DFT results

We ran r²SCAN on B2CaGeO6 (R-3) (evaluated at temperature T = 300 K) and found that its lattice thermal conductivity κL of an individual 100 nm crystallite along the a axis is 10 W m⁻¹ K⁻¹, its phonon thermal conductivity in the b direction inside one 100 nm grain is 10 W m⁻¹ K⁻¹ and its intragranular κ_lat along the c axis (grain size 100 nm) is 4.8 W m⁻¹ K⁻¹.
We ran r²SCAN on CaF6Ir (R-3) and found that its upper limit of the phonon spectrum is 645 cm^-1, its highest long-wavelength LO phonon frequency ωLO is 645 cm^-1, its ⟨ωph⟩ is 266 cm^-1, its Debye temperature ΘD based on the mean phonon frequency ⟨ω⟩ is 509 K, its width of the widest forbidden frequency range between phonon bands is 71 cm^-1 and its ZPVE is 49.4 meV per atom.
When MnO6RhTe (P-31c) is calculated with r2SCAN+U, the square root of the c-axis mean-square displacement (MSD) of O at 298 K is 0.083 Å and the rms vibrational amplitude of oxygen in a direction perpendicular to c at 298 K is 0.077 Å.
When La6O12U (R-3) (evaluated at temperature T = 600 K) is calculated with r²SCAN, the phonon frequency below which 50% of the heat is carried is 52 cm^-1 and the phonon frequency below which 90% of the heat is carried is 123 cm^-1.
When GaNi2S2Se (P1) is calculated with r²SCAN, the one-dimensional rms displacement of Ni atoms at 0 K is 0.049 Å, the one-dimensional rms displacement of Ga atoms at 0 K is 0.044 Å, the one-dimensional rms displacement of Se atoms at 0 K is 0.041 Å and the one-dimensional rms displacement of S atoms at 0 K is 0.050 Å.
We ran r²SCAN on Al4O7Sn (Pmn2_1) (evaluated at temperature T = 300 K) and found that its median free path ℓ of the phonons that carry heat is 85 nm, its v_median of heat-carrying phonons is 2.9 km s⁻¹ and its median heat-carrier lifetime is 28 ps.
When MgO6Ti2V (R3) (evaluated at temperature T = 300 K) is calculated with r2SCAN+U, the lattice thermal conductivity κL of an individual 100 nm crystallite along the a axis is 8.0 W m⁻¹ K⁻¹, the phonon thermal conductivity in the b direction inside one 100 nm grain is 8.0 W m⁻¹ K⁻¹ and the intragranular κ_lat along the c axis (grain size 100 nm) is 8.2 W m⁻¹ K⁻¹.
When p-type carriers in SrMgF4 (strontium magnesium fluoride) (Cmc2_1) is calculated with r2SCAN + SOC (remark: The holes are so heavy that they may hop rather than move in bands, which the calculation assumes), the 300 K Seebeck coefficient when doped to 1e+18 carriers per cubic centimeter is 800 μV K⁻¹, the 300 K Seebeck coefficient when doped to 1e+19 carriers per cubic centimeter is 602 μV K⁻¹, the 300 K Seebeck coefficient when doped to 1e+20 carriers per cubic centimeter is 404 μV K⁻¹ and the 300 K Seebeck coefficient when doped to 1e+21 carriers per cubic centimeter is 205 μV K⁻¹.